Computed values

According to HSEsol, SnP₃ (tin phosphide) [Pmm2, orthorhombic] (lattice parameters set to SnAs₃ values) (remark: without LO-TO splitting) has a highest zone-center phonon of 360 cm-1.
According to r2SCAN, Ta₃Ge₅As [C2, monoclinic] (remark: without LO-TO splitting) has a highest zone-center phonon of 254 cm-1.
At the r2SCAN level, Ti₂PtN (titanium platinum nitride) [R3̄m, rhombohedral] (remark: without LO-TO splitting) shows a highest zone-center phonon of 600 cm-1.
At the r2SCAN+D3(BJ) level, CdI2-type NiO₂ (shear strain of +1.5% between the [112̄0] and [0001] directions) (remark: without LO-TO splitting) shows a highest zone-center phonon of 682 cm-1.
At the SevenNet-0 (machine-learned potential) level, Ga4AlN4As [I-4m2] (at 5 GPa) (remark: doubtful: it relaxed to a cell whose proportions differ from the given one's by over 8%; without LO-TO splitting) shows a highest zone-center phonon of 643 cm-1.
According to PET-MAD-S 1.6 (machine-learned potential), CsLiSnBr₄Cl₂ [C2, monoclinic] (-1% biaxial strain parallel to (001)) (remark: without LO-TO splitting) has a highest zone-center phonon of 293 cm-1.
At the SevenNet-0 (machine-learned potential) level, ScInW₂N₆ (scandium indium tungsten nitride) [Pm, monoclinic] ((100) plane strained biaxially by -3%, remaining dimensions unchanged) (remark: without LO-TO splitting) shows a highest zone-center phonon of 868 cm-1.
At the r2SCAN level, InHI [Immm, orthorhombic] (remark: doubtful: it relaxed to a cell whose proportions differ from the given one's by over 8%; without LO-TO splitting) shows a highest zone-center phonon of 4370 cm-1.